First-principles data

Q: What does r2SCAN+rVV10 give for In15MoSe16S8 (Cm)?
A: The calculated density is 4.29 g/cm^3, the formation energy ΔEcp relative to the most competing phases is 154 meV per atom and the cohesive energy (E_coh) is 3.41 eV atom⁻¹.

Task: estimate the an optimally tuned hybrid with spin-orbit coupling result for HgCu₂SiS₄ (Pmn2₁).
Answer: calculated energy gap 1.90 eV